Relaxed structures from a DFT study of Mg on Hf's site near the interface of monoclinic HfO2(001) on amorphous SiO2

They can include metastable forms and reference structures, such as a clean host or a free molecule. Learned potentials proposed many of the starting structures, and made any amorphous part.

A periodic cell (Hf99MgO356Si78, charge +2), relaxed in HSE06:
534
Lattice="11.5873 11.5557 0 -11.3424 11.5557 0 0 0 26.6217" pbc="T T T"
O 0.553 4.088 0.018
O -0.9 1.754 0.098
O -3.441 8.797 0.123
O 7.951 8.814 0.087
O 3.446 11.281 0.083
O -7.858 11.406 0.135
O -0.835 13.356 0.099
O 0.654 15.616 0.059
O 3.046 20.207 0.082
O 3.075 8.569 0.151
O 1.35 18.29 0.221
O 6.279 15.654 0.306
O -5.311 16.716 0.414
O -1.837 5.218 0.531
O 0.708 9.191 0.451
O 2.926 13.819 0.513
O -1.709 16.847 0.495
O 0.751 20.847 0.506
O 5.726 6.548 0.635
O -3.905 11.854 0.623
O -8.511 13.886 0.631
O -5.981 7.009 0.742
Hf 5.668 11.363 0.697
O 7.578 11.699 0.691
Hf -5.753 11.311 0.843
Hf 3.698 18.307 0.936
Hf -1.404 8.965 0.963
Hf -1.297 20.543 0.966
Hf 0.796 2.182 1.25
Mg 3.681 6.862 1.233
Hf 0.922 13.749 1.217
Hf -3.515 16.106 1.225
Hf -3.715 4.424 1.253
Hf -2.21 12.328 1.393
Hf 9.256 12.285 1.412
Hf 4.847 14.704 1.383
Hf 0.063 5.487 1.649
Hf -9.02 10.064 1.568
Hf 2.462 10.053 1.59
Hf -6.747 14.849 1.634
Hf 0.302 17.122 1.589
Hf -4.582 7.909 1.676
Hf 6.903 7.936 1.665
O -3.055 14.27 1.742
O 5.781 9.545 1.787
O -10.095 11.842 1.781
O 1.346 11.834 1.779
O 8.451 14.177 1.793
O 3.765 16.435 1.756
O 3.639 4.99 1.928
O -5.497 9.682 1.942
O -0.783 7.294 1.99
O -0.698 18.878 2.005
O 10.142 10.622 2.406
O -1.331 10.664 2.38
O -5.914 12.976 2.418
O 5.609 12.966 2.358
O -3.693 6.12 2.454
O 1.057 15.294 2.537
O -3.519 17.64 2.488
O 0.897 3.732 2.559
O -8.145 8.321 2.565
O 3.274 8.335 2.643
O -0.623 1.684 2.74
O -2.789 8.62 2.72
O 8.582 8.596 2.692
O -0.521 13.273 2.72
O 1.573 6.258 2.802
O -7.529 10.905 2.762
O 3.935 10.922 2.758
O -5.044 15.539 2.758
O 6.451 15.531 2.826
O 1.82 17.792 2.824
O -1.151 5.055 3.212
O 1.235 9.709 3.246
O 3.69 14.376 3.224
O -0.984 16.64 3.21
O -3.19 12.101 3.264
O 8.303 12.075 3.295
O -7.854 14.391 3.312
O 1.41 21.259 3.256
O 5.86 7.476 3.387
O -5.536 7.535 3.485
Hf 0.348 11.535 3.647
Hf 2.59 4.668 3.738
Hf -1.963 6.946 3.732
Hf -11.103 11.51 3.672
Hf -4.189 13.818 3.679
Hf 7.285 13.801 3.691
Hf 2.768 16.138 3.701
Hf -1.803 18.479 3.732
Hf -6.588 9.29 3.774
Hf 4.845 9.275 3.751
Hf 4.113 12.575 4.036
Hf 1.765 7.916 4.139
Hf -2.78 10.276 4.099
Hf 8.682 10.258 4.112
Hf -7.352 12.552 4.074
Hf 1.927 19.449 4.143
Hf -0.598 3.286 4.197
Hf -5.132 5.641 4.189
Hf -0.462 14.875 4.155
Hf -5.03 17.192 4.21
O 6.67 9.968 4.422
O -9.387 12.287 4.425
O 2.08 12.303 4.4
O -2.598 2.999 4.51
O 4.332 5.327 4.543
O -4.786 9.997 4.474
O -2.479 14.58 4.477
O 4.463 16.914 4.482
O -0.242 7.531 4.57
O -0.082 19.086 4.564
O -0.909 10.536 5.035
O 6.004 12.834 5.027
O -5.455 12.856 5.045
O -0.774 22.081 5.047
O 1.304 3.613 5.127
O -3.226 5.907 5.111
O 1.448 15.17 5.095
O -3.117 17.468 5.113
O -7.791 8.224 5.165
O 3.663 8.214 5.18
O -0.293 1.437 5.338
O -7.063 10.699 5.346
O 4.396 10.682 5.332
O -0.17 13.003 5.322
O 2.072 6.063 5.402
O -2.503 8.367 5.371
O -4.727 15.314 5.36
O 6.744 15.304 5.384
O 2.214 17.611 5.41
O -2.357 19.914 5.356
O 1.37 8.958 5.906
O -3.168 11.285 5.91
O 8.293 11.254 5.912
O -7.728 13.556 5.927
O 3.737 13.57 5.891
O -0.831 15.919 5.938
O 1.51 20.508 5.909
O -0.965 4.362 5.953
O -5.49 6.562 6.049
O 5.966 6.596 6.026
Hf 1.611 1.714 6.31
Hf -5.159 10.942 6.313
Hf 6.288 10.931 6.291
Hf 1.734 13.267 6.285
Hf -2.841 15.588 6.343
Hf -2.978 4.031 6.359
Hf 3.936 6.337 6.401
Hf -0.604 8.6 6.354
Hf 4.069 17.886 6.389
Hf -0.463 20.156 6.351
Hf 10.034 11.947 6.727
Hf -1.424 11.957 6.715
Hf -6.012 14.291 6.739
Hf 5.453 14.281 6.725
Hf 0.773 5.039 6.812
Hf -3.756 7.33 6.803
Hf -8.342 9.634 6.764
Hf 3.117 9.631 6.755
Hf 0.912 16.597 6.791
Hf -3.624 18.886 6.797
O 2.153 11.424 7.038
O -4.737 9.106 7.107
O 6.729 9.103 7.094
O -9.311 11.423 7.053
O -2.36 13.773 7.123
O 9.104 13.765 7.13
O 4.504 16.062 7.138
O 4.395 4.52 7.167
O -0.138 6.837 7.238
O -0.01 18.391 7.229
O -0.578 10.259 7.638
O 6.339 12.571 7.647
O -0.45 21.809 7.645
O 1.663 3.328 7.727
O -5.125 12.585 7.664
O 1.785 14.883 7.701
O -2.889 5.633 7.764
O -7.453 7.935 7.77
O 4.009 7.937 7.779
O -2.762 17.188 7.751
O -6.668 10.499 7.937
O 4.796 10.493 7.922
O 0.236 12.822 7.937
O 0.115 1.265 7.95
O 2.455 5.892 8.037
O -2.1 8.173 8.033
O -4.31 15.158 7.982
O 7.155 15.152 7.99
O 2.584 17.446 8.033
O -1.976 19.726 8.023
O 2.009 9.278 8.5
O -2.511 11.617 8.507
O 8.958 11.613 8.513
O 4.414 13.966 8.529
O 2.138 20.835 8.504
O -0.302 4.687 8.616
O -7.047 13.973 8.551
O -0.176 16.242 8.601
O -4.785 7.022 8.678
O 6.676 7.015 8.665
Hf 5.677 8.788 8.947
Hf -10.363 11.094 8.89
Hf 1.096 11.094 8.879
Hf -3.424 13.406 8.907
Hf 8.047 13.407 8.911
Hf 3.334 4.192 8.996
Hf -5.787 8.791 8.956
Hf 3.459 15.744 8.977
Hf -1.227 6.498 9.082
Hf -1.101 18.045 9.068
Hf -6.637 12.135 9.304
Hf 4.829 12.132 9.286
Hf 0.169 2.874 9.393
Hf -4.356 5.19 9.442
Hf -2.085 9.814 9.371
Hf 9.384 9.804 9.371
Hf 0.286 14.429 9.371
Hf -4.237 16.744 9.439
Hf 2.495 7.539 9.472
Hf 2.622 19.089 9.466
O -4.071 9.53 9.734
O 7.396 9.523 9.727
O -8.631 11.801 9.678
O 2.834 11.797 9.66
O -1.819 2.423 9.871
O 0.532 7.083 9.932
O -1.7 13.972 9.864
O -6.24 16.436 9.874
O 5.225 16.437 9.854
O 0.656 18.638 9.921
O -0.205 10.124 10.201
O 6.714 12.391 10.248
O -0.079 21.677 10.204
O 2.03 3.171 10.323
O -4.751 12.393 10.261
O 2.147 14.727 10.294
O -2.489 5.356 10.382
O -7.029 7.728 10.391
O 4.438 7.728 10.393
O -2.37 16.904 10.363
O -6.322 10.22 10.522
O 5.144 10.222 10.509
O 0.594 12.536 10.539
O -4.001 14.833 10.528
O 7.47 14.836 10.525
O 0.474 0.981 10.552
O 2.839 5.596 10.644
O 2.966 17.148 10.627
O -1.768 7.905 10.73
O -1.647 19.461 10.72
O 2.117 8.821 11.105
O -2.492 10.949 11.134
O 8.975 10.942 11.131
O -7.02 13.162 11.083
O 4.443 13.17 11.053
O 2.243 20.378 11.102
O -0.089 15.41 11.239
O -0.205 3.861 11.26
O -4.74 6.109 11.508
Hf -9.019 12.762 11.55
Hf 2.446 12.763 11.525
O -4.615 17.668 11.513
Hf -2.241 3.624 11.593
Hf 4.718 5.918 11.639
Hf -4.402 10.464 11.613
Hf 7.063 10.463 11.605
Hf -2.123 15.167 11.583
Hf 4.839 17.471 11.627
Hf 0.108 8.243 11.72
Hf 0.24 19.799 11.709
Hf -0.707 11.533 11.834
Hf 10.757 11.527 11.838
Hf -5.212 13.754 11.806
Hf 6.252 13.753 11.79
Hf -7.607 9.46 11.912
Hf 3.859 9.466 11.902
Hf 1.674 16.144 12.023
Hf 1.556 4.591 12.057
O 3.018 11.135 12.335
Hf -3.074 7.032 12.424
O -3.945 8.764 12.378
O 7.51 8.763 12.375
O -8.444 11.129 12.351
Hf -2.939 18.596 12.409
O -6.333 15.411 12.495
O 5.136 15.42 12.468
O 1.454 6.872 12.587
O 1.587 18.414 12.561
O -0.447 9.835 12.707
O -0.33 21.383 12.706
O -1.71 13.205 12.8
O 9.763 13.208 12.786
O 2.666 14.45 12.835
O 2.549 2.892 12.872
O -4.137 12.23 12.887
O 7.335 12.231 12.869
O -7.459 7.691 12.995
O 4.01 7.707 12.995
O -3.724 14.628 13.042
O 7.739 14.628 13.03
O -2.126 4.952 13.091
O -6.008 10.517 13.094
O 5.453 10.528 13.085
O 0.814 12.216 13.144
O -2.01 16.519 13.053
O -1.004 7.079 13.2
O -10.644 12.205 13.151
O -0.859 18.63 13.168
O 3.283 5.398 13.275
O 3.405 16.932 13.262
Si 4.12 14.685 13.53
Si 2.717 6.892 13.596
O -6.565 13.16 13.629
O 4.902 13.177 13.578
Si 8.377 13.265 13.638
Si -7.336 14.671 13.567
O 0.578 16.325 13.63
Si 2.835 18.425 13.586
O 0.455 4.781 13.663
Si -3.095 13.263 13.657
Si -0.767 17.134 13.912
Si -0.893 5.586 13.955
Si 5.155 11.637 14.231
O 1.609 9.848 14.269
Si -6.306 11.606 14.258
O 1.722 21.372 14.265
O -3.482 6.936 14.382
O -3.27 18.518 14.382
Si -10.632 11.28 14.47
Si 0.824 11.301 14.469
O 4.035 15.101 15.04
O 2.316 7.436 15.066
O -7.532 11.034 15.096
O -0.682 11.029 15.057
O 10.789 11.028 15.053
O 3.921 11.101 15.078
O -7.405 15.14 15.064
O 2.41 18.951 15.055
O -3.155 13.248 15.279
O 8.339 13.257 15.257
O -5.201 11.804 15.406
O 6.261 11.861 15.37
Si 1.632 8.832 15.543
O -2.468 9.074 15.513
O -0.973 16.917 15.498
Si 1.719 20.343 15.53
O -1.079 5.4 15.554
O 8.943 9.151 15.574
O -9.818 11.954 15.716
O 1.624 11.994 15.713
Si -3.291 7.688 15.781
Si -3.105 19.246 15.796
O 0.17 20.198 15.94
O 0.094 8.677 15.977
Si -1.112 9.773 16.001
Si -0.992 21.343 16.012
Si 7.021 12.994 16.216
Si -8.569 11.101 16.315
Si 2.895 11.173 16.306
Si -4.456 12.947 16.255
O 6.152 14.362 16.407
O 6.794 7.84 16.481
O -4.71 8.035 16.451
O -5.358 14.29 16.468
Si -6.746 15.138 16.527
Si 4.755 15.198 16.467
O -9.026 9.576 16.677
O 2.469 9.641 16.681
O 4.896 16.778 16.751
O 4.784 5.134 16.91
O -2.544 6.855 16.98
Si -1.067 17.402 17.029
O -2.25 18.492 16.973
Si -1.284 5.857 17.091
O 4.521 7.744 17.548
O -1.303 10.313 17.495
O 10.273 10.334 17.512
O -7.864 14.485 17.48
O 3.69 14.586 17.497
O 0.341 18.052 17.487
O 0.032 6.636 17.609
O -7.955 11.845 17.596
O 3.51 11.94 17.57
O -6.885 7.737 17.724
O -4.136 12.352 17.72
O 7.325 12.386 17.678
Si 6.005 8.389 17.756
O 6.255 9.978 17.766
Si 4.117 6.213 17.921
Si -5.391 8.382 17.858
O 2.527 6.054 18
Si 4.344 17.722 17.953
O -5.226 9.967 18.067
O -1.485 4.688 18.238
O -1.346 16.243 18.16
O 2.775 17.538 18.203
Si -8.315 13.227 18.367
Si 3.199 13.327 18.354
O 1.619 13.4 18.648
O 1.454 1.674 18.689
Si 1.147 6.418 18.742
Si 6.998 11.113 18.653
Si -4.435 11.167 18.81
Si 1.319 17.919 18.757
Si -1.403 10.636 19.056
Si 10.027 10.597 19.07
O -4.775 7.697 19.207
O 6.452 7.891 19.247
O 5.162 17.195 19.242
O 8.42 10.674 19.31
O 4.751 5.875 19.368
O -2.984 10.761 19.424
O -0.571 11.981 19.351
O 10.788 11.958 19.473
O 1.339 7.76 19.606
Si -0.697 15.97 19.643
O 1.396 19.303 19.564
Si -0.759 4.405 19.694
O 0.644 5.219 19.703
O -7.429 13.313 19.698
O 4.094 13.354 19.682
O 0.701 16.785 19.73
O 5.919 11.416 19.813
Si 0.497 13.104 19.779
Si 0.34 1.472 19.85
O -0.695 9.455 19.919
O -0.444 2.863 19.997
O -5.433 11.6 20.007
O -0.38 14.433 19.974
O -0.643 20.964 19.951
Si -5.293 6.431 20.062
Si 5.948 6.636 20.122
O -4.138 17.213 20.304
O -4.053 5.466 20.366
O -9.687 10.13 20.443
O 1.846 10.19 20.408
Si 0.757 8.982 20.457
Si 0.813 20.475 20.475
Si 4.951 12.393 20.644
Si -6.593 12.436 20.751
O -1.7 16.458 20.817
O -1.644 4.886 20.967
O 1.314 12.642 21.119
O -10.206 12.557 21.206
O -6.006 6.817 21.479
Si 2.203 11.335 21.511
O 3.807 11.615 21.525
O 6.001 13.284 21.475
Si -3.145 16.688 21.453
Si -3.111 5.02 21.593
O 5.326 7.019 21.588
Si -9.318 11.236 21.575
O -7.717 11.557 21.56
O -5.789 13.454 21.703
O 0.615 8.549 22.022
O -3.807 15.308 22.029
O 5.378 15.742 21.997
O 0.684 19.996 22.026
O -6.381 15.978 22.118
O 7.903 15.151 22.18
Si 6.403 14.547 22.369
Si -5.295 14.792 22.41
Si 5.16 17.246 22.558
O -3.075 17.831 22.623
Si 4.923 5.935 22.71
O -3.158 6.183 22.75
O -9.797 10.596 23.014
O 1.679 10.762 22.954
O 3.666 17.336 23.103
Si 0.817 9.435 23.348
O 3.503 6.225 23.438
Si 0.868 20.839 23.388
O -5.481 5.847 23.862
O 6.2 13.985 23.889
O -5.339 17.515 23.905
Si -4.09 6.607 24.019
O -0.619 9.753 24.002
O -5.294 14.449 24
Si -3.911 18.234 23.951
O -0.589 21.243 23.951
O 1.574 4.699 24.212
O 7.176 8.235 24.226
O -4.355 8.17 24.287
O 10.413 12.15 24.316
O -1.177 12.205 24.329
O -0.196 2.892 24.404
O -0.114 14.514 24.421
O 1.871 16.15 24.379
O 1.614 8.609 24.498
O -3.145 10.377 24.524
O 8.302 10.475 24.517
Si 2.971 5.301 24.636
O 3.668 12.954 24.586
Si 3.373 16.679 24.559
O 1.496 19.945 24.585
O -0.884 5.374 24.724
Si -1.614 10.719 24.809
Si 9.856 10.707 24.795
O -7.57 13.231 24.824
O -0.573 17.041 24.752
Si 4.956 13.938 24.893
O 4.301 15.403 24.949
Si 0.254 4.297 25.032
O 4.052 4.236 25.116
Si -6.448 14.399 25.095
Si 0.482 15.873 25.065
Si -0.272 1.53 25.214
Si -0.234 13.137 25.202
O -3.138 17.599 25.231
Si -4.159 9.397 25.335
Si 7.302 9.456 25.288
O -3.371 6.043 25.37
O 5.953 10.203 25.703
O 1.267 12.618 25.681
O -10.075 12.656 25.691
O 3.588 17.736 25.705
Si -1.614 17.764 25.736
Si -1.816 6.142 25.789
O -5.473 10.169 25.82
O -1.227 7.596 26.044
Si 2.905 12.62 25.975
O -1.157 19.257 26.006
O 2.702 6.104 26.111
Si 1.656 8.342 26.066
Si -8.463 12.732 26.068
Si 1.551 19.762 26.181
O 1.38 6.658 26.298
O -1.439 10.713 26.428
O 10.003 10.72 26.417
O 5.353 13.319 26.365
O -5.846 14.106 26.558
